DFT results

monoclinic Y4SnSbS2 (P2/m); DFT (PBEsol); atomic volume: 24.4 Å3/atom
orthorhombic BaCa4Bi2O2 (Pmm2); DFT (r2SCAN); computed minimum direct band gap: 0.653 eV
C10H6Br2N4 (P-1); r²SCAN+D3(BJ); computed minimum direct band gap: 1.808 eV
orthorhombic Hg3MgS4 (Amm2), strained +3.6% in shear between [001] and [010]; HSE12; computed bandgap: 1.43 eV
C15 NbCo2, -1.5% uniaxial deformation along [001]; DFT (r2SCAN) (remark: doubtful: the average over energy may be far from the value at the Fermi level itself, and can even change the other way); density of states within about 0.2 eV of the Fermi energy: 1.460 states/eV per atom
In5BAs4Sb2 (P3m1); DFT (PBEsol) (remark: without LO-TO splitting); highest phonon wavenumber at q = 0 (without LO–TO splitting): 589 cm-1
hexagonal Mg7Ga (P-6m2), fixed Mg7Sn cell; MACE-MPA-0 (machine-learned potential); compression modulus: 30 GPa
monoclinic Mn3FeSn2F12 (C2); DFT (r2SCAN); atomic volume: 14.9 Å3/atom